GAM gives a substitutional Rb impurity at the Sr site in SrZrO3 (Pnma) (sublattice concentration 1/8) (remark: doubtful: it includes the strain energy of another functional's geometry) a substitutional energy of 4.28 eV.

DFT (PBEsol) predicts that a substitutional Zn impurity at the Ni site in Ba3CaNi (R-3m) (sublattice concentration 1/7) has a substitutional energy of 0.00 eV.

DFT (PBEsol) predicts that a substitutional Fe impurity at the Al site (next to 6 Al, 3 Co, 2 Rh and 3 Ru) in RuRhCoAl3 (P3m1) (sublattice concentration 1/18) has a substitutional energy of 1.78 eV.

MACE-MPA-0 (machine-learned potential) gives a substitutional Si impurity at the Ni site in B2 NiAl (Pm-3m) (sublattice concentration 1/16) a substitutional energy of 2.25 eV.

MACE-MPA-0 (machine-learned potential) gives Re substituting for Si in Ba3SiO5 (I4/mcm) (1 in 4) a substitutional energy of 6.35 eV.

DFT (PBEsol) predicts that a substitutional P impurity at the Si site (site 6 of 6) in Ge4Si3 (Imm2) (sublattice concentration 1/12) has a substitutional energy of 0.44 eV.

DFT (PBEsol) gives P substituting for N in β-TaNO (P21/c) (1 in 16) (remark: doubtful: the cell isn't fully relaxed) a substitutional energy of 4.54 eV.

r2SCAN+rVV10 gives a substitutional Rh impurity at the Hf site in monoclinic HfO2 (sublattice concentration 1/8) (remark: doubtful: it includes the strain energy of another functional's geometry) a substitutional energy of 10.13 eV.

DFT (r2SCAN) predicts that a substitutional In impurity at the Ge site in CaRh6Ge3Sb (P-6m2) (sublattice concentration 1/9) has a substitutional energy of 0.96 eV.

hybrid DFT (HSE06) gives a substitutional N impurity at the P site in ordered MgSnP0.5As1.5 (C2) (sublattice concentration 1/4) (remark: doubtful: it includes the strain energy of another functional's geometry) a substitutional energy of 0.92 eV.

DFT (PBEsol) gives a substitutional Al impurity at the Si site in Sr3Fe3Si2NbO14 (P321) (sublattice concentration 1/6) (remark: not the ground state) a substitutional energy of 1.65 eV.

PET-OMat-S (machine-learned potential) predicts that Bi substituting for Sn (site 1 of 2) in Ta2Sn3Se10 (P-1) (1 in 6) (remark: doubtful: it includes the strain energy of another functional's geometry) has a substitutional energy of 0.43 eV.

DFT (PBEsol) predicts that a substitutional Be impurity at the Sn site in stannite-type Cu2ZnSnS4 (sublattice concentration 1/4) has a substitutional energy of -0.42 eV.

DFT (PBEsol) gives a substitutional C impurity at the As site (site 1 of 2) in ordered NbAs0.25P0.75 (Cm) (sublattice concentration 1/4) a substitutional energy of 2.08 eV.

PET-MAD-S 1.6 (machine-learned potential) gives a substitutional B impurity at the Ga site (next to 1 P and 3 Sb) in Ga4Al2P3Sb3 (Pm) (sublattice concentration 1/8) a substitutional energy of 1.18 eV.

DFT (LDA) gives a substitutional Pb impurity at the Si site (4-fold site) in Ca2Ni4AlSi3 (C222) (sublattice concentration 1/9) (remark: doubtful: it includes the strain energy of another functional's geometry) a substitutional energy of 1.88 eV.